First-principles data

PBE0-D3(BJ) gives gaseous SnCl3(OEt) a shortest Sn-Cl distance (centre to ligand) of 2.288 Å, a longest Sn-Cl distance (centre to ligand) of 2.299 Å, a Sn-O distance (centre to ligand) of 1.933 Å, an intrinsic atomic orbital charge on the central Sn of 1.44 e and a Bader charge on the central Sn of 2.17 e.